Computed values

compound & space group & theory & result \\
\hline
trigonal RhPt2 & P-3m1, #164 & r2SCAN meta-GGA & ⟨q_Bader⟩(Rh) 0.20 e; ⟨q_Bader⟩(Pt) -0.10 e \\
tetragonal FePd9Sn2 & P4/mmm, #123 & r2SCAN meta-GGA & ⟨q_Bader⟩(Fe) 0.86 e; ⟨q_Bader⟩(Pd) -0.29 e; ⟨q_Bader⟩(Sn) 0.87 e \\
KTlCl4 & I41/a & r²SCAN+rVV10 & ⟨q_Bader⟩(K) 0.87 e; ⟨q_Bader⟩(Tl) 1.37 e; ⟨q_Bader⟩(Cl) -0.56 e \\
trigonal Bi4CuTe7 & P-3m1, #164 & r²SCAN+rVV10 & ⟨q_Bader⟩(Bi) 0.74 e; ⟨q_Bader⟩(Cu) 0.34 e; ⟨q_Bader⟩(Te) -0.47 e \\